DFT results

With PBEsol, we obtain for orthorhombic CoNiGeSi in No. 31 a formation energy of -0.47 eV per atom. Calculations on orthorhombic In$_{2}$AlN$_{3}$ in No. 36 with PET-MAD-S 1.6 (machine-learned potential) yield a formation energy of -0.59 eV per atom. Calculations on rhombohedral InAlSbBi in No. 160 with PBE+rVV10L (remark: doubtful: it includes the strain energy of another functional's geometry) yield a formation energy of 0.01 eV per atom. With PBE, we obtain for orthorhombic AuGa in No. 62 a formation energy of -0.26 eV per atom. Calculations on HfO2 in P42/nmc with r2SCAN (remark: doubtful: it includes the strain energy of another functional's geometry) yield a formation energy of -3.88 eV per atom. In experiments on HfO2 (phase not stated), the formation enthalpy is -271.5 kcal/mol (298 K). Calculations on α-trigermanium tetranitride with PBE (remark: doubtful: it includes the strain energy of another functional's geometry) yield a formation energy of -0.04 eV per atom. Experimentally, Ge3N4 (phase not stated) has a formation enthalpy of -65.3 kJ/mol, or -0.0967 eV/atom (298 K). With SevenNet-0 (machine-learned potential), we obtain for orthorhombic ZrTiSi$_{2}$ in No. 31 a formation energy of -0.86 eV per atom. With PBE, we obtain for BaSb2 in C2/m a formation energy of -0.66 eV per atom. With PBEsol, we obtain for RbKTc2O8 in I-4 a formation energy of -1.81 eV per atom. With r2SCAN, we obtain for monoclinic CuInW$_{2}$O$_{8}$ in No. 15 (remark: doubtful: it includes the strain energy of another functional's geometry) a formation energy of -2.01 eV per atom. With PBE, we obtain for CoWP in Pnma a formation energy of -0.45 eV per atom. With PET-MAD-S 1.6 (machine-learned potential), we obtain for orthorhombic HfScW$_{2}$V$_{2}$ in No. 44 a formation energy of -0.02 eV per atom.